We ran hybrid DFT (HSE06) on Al2NP (Ima2, no. 46) (remark: doubtful: it includes the strain energy of another functional's geometry) and found that its total-energy difference E − E(ordered R3m) is -30.72 meV per atom.
We ran vdW-DF-C09 on HfZrN2 (P4/nmm) (+1.2% shear strain between [100] and [001]) and found that its density of states within about 0.2 eV of the Fermi energy is 0.296 states/eV per atom.